HSE06-D3(BJ)//r²SCAN+rVV10 gives the etch step (*O)2SiF2 + H2(g) → (*O)SiHF2 + *OH (H2 breaking the Si-O back bond; once the site has reacted with 1 HF) on amorphous SiO$_2$ with a surface OH density of 4.1 nm⁻² (at the Si atom initially bonded to two F (1.57, 1.58 Å) and two O (1.60, 1.61 Å), 1.61 Å bond cleaved, 1.45 nm² surface cell) (remark: not checked against measurements; one patch of a glass that a learned potential made; one site of one small amorphous model; the surface is metastable, as it has a lower form) an initial-state adsorption energy E$_{ad}$ (negative for binding) of -0.05 eV, an energy of reaction (infinitely separated reactants to product) of 0.69 eV and a reaction energy from separated reactants to product at the most favorable site found of 0.59 eV.